DFT results

With RPBE//rev-vdW-DF2, we obtain for the NH$_{2}$* + O* → NH* + OH* step on the (111) surface of Ir (remark: not checked against measurements) a reaction energy with each species adsorbed separately of 0.05 eV.
With RPBE//rev-vdW-DF2, we obtain for the reaction Ni(CH2CHCH)* → Ni* + CH2CHCH* on Ni(111) (remark: this method puts whole depositions too far uphill) a reaction energy with each species adsorbed separately of 0.13 eV.